diamond cubic Si, nearest-neighbor S_Si–Se_Si pair, charge +1, spin 1/2, about C3v symmetry, nucleus: S with 3 Si at 2.29 Å, part of the defect, 2.29 Å from the atom with the most spin
functional: r2SCAN on HSE06 geometries
remark: probably depends on the cell's size; sensitive to the k-mesh
³³S quadrupolar coupling constant CQ: 29.7 MHz
atomic spin population (Voronoi partitioning): 0.019 electrons